r2SCAN + a Boltzmann size-effect model run on BiPd in P6_3/mmc, No. 194, orientation-averaged, single crystal, diffuse surface scattering (p = 0) (remark: not checked against measurements; its bulk resistivity comes from a calculation that missed its lab check) finished: square-wire resistivity at 295 K (5 nm wide) = 32.1 μΩ cm, square-wire resistivity at 295 K (10 nm wide) = 21.5 μΩ cm, square-wire resistivity at 295 K (20 nm wide) = 16.2 μΩ cm, square-wire resistivity at 295 K (50 nm wide) = 13.1 μΩ cm
r2SCAN + a Boltzmann size-effect model run on alpha-yttrium dicarbide, orientation-averaged, single crystal, diffuse surface scattering (p = 0) (remark: not checked against measurements; its bulk resistivity comes from a calculation that missed its lab check) finished: square-wire resistivity at 295 K (5 nm wide) = 36.4 μΩ cm, square-wire resistivity at 295 K (10 nm wide) = 25.4 μΩ cm, square-wire resistivity at 295 K (20 nm wide) = 20.0 μΩ cm, square-wire resistivity at 295 K (50 nm wide) = 16.9 μΩ cm